DFT results

Task: estimate the r²SCAN+rVV10 result for CsAlTe2 (C2/c).
Answer: shear modulus 6 GPa and Young's modulus 17 GPa

Q: What does r²SCAN+U give for NiVO(AsO4) (Pnma)?
A: The bulk modulus is 152 GPa.

Task: estimate the r²SCAN+rVV10 result for ZrSeS (P2_1/m, No. 11).
Answer: shear modulus 24 GPa and Young's modulus 58 GPa

Q: What does r2SCAN meta-GGA give for MoCoPt2 (Pmma, No. 51)?
A: The volume is 14.3 Å³ per atom.

Q: What does r²SCAN+rVV10 give for the (221) facet of CoF2 (Pbcn, No. 60)?
A: The surface energy is 0.82 J/m².

Q: What does HSE06 hybrid DFT give for NaCuCoSe2 (P3m1, No. 156)?
A: The calculated least direct gap is 1.00 eV.

Q: What does r²SCAN+rVV10 give for Al3CO2 (P3, No. 143)?
A: The formation energy is -1.83 eV per atom.

Task: estimate the r²SCAN+rVV10 result for Cu2Hg2O5 (P-1, No. 2).
Answer: calculated band gap 0.46 eV

Task: estimate the r²SCAN+U result for Ni2O3 (R-3c).
Answer: volume 9.1 Å³ per atom

Q: What does r2SCAN meta-GGA give for HfMo2Mn (P1)?
A: The calculated band gap is 0.00 eV.

Task: estimate the r2SCAN meta-GGA result for BaGa2TiO6 (R3m, No. 160).
Answer: net magnetic moment 0.00 μB per atom

Task: estimate the r²SCAN+rVV10 result for Li2YbGeS4 (I-42m, No. 121).
Answer: formation energy -1.37 eV per atom

Task: estimate the r2SCAN meta-GGA result for Rb8Ba6Lu6SnTe7O42 (R-3, No. 148).
Answer: formation energy -2.37 eV per atom

Q: What does HSE06 hybrid DFT give for Na2CeO3 (C2/c, No. 15)?
A: The calculated band gap is 4.47 eV.

Q: What does r2SCAN meta-GGA give for Cu2VO5 (C2/c, No. 15)?
A: The density is 4.62 g/cm³, the energy above competing phases is 57 meV/atom, the cohesive energy is 4.77 eV/atom and the states at Fermi level is 0.09 per eV per atom.

Task: estimate the G0W0 from r²SCAN (with r²SCAN's spin-orbit coupling added) result for RbZnSb (P-6m2, No. 187).
Answer: calculated least direct gap by G0W0 with spin-orbit coupling 1.27 eV and calculated excess of the least direct gap over the band gap by G0W0 with spin-orbit coupling 0.18 eV